Simulation summary

Compound; Space group; Case; Functional; Total spin population on the O atoms [electrons]; Total spin population on the Ta atoms [electrons]; Total spin population on the Zr atoms [electrons]
monoclinic ZrO2; P21/c; defect pair of an O vacancy defect and Ta replacing Zr (Vac_{O}–Ta_{Zr}), charge 0, spin 1/2, on the O site with 4 Zr at a mean 2.21 Å, about C1 symmetry; DD-PBE0 on HSE06 geometries; 0.25; 0.59; 0.16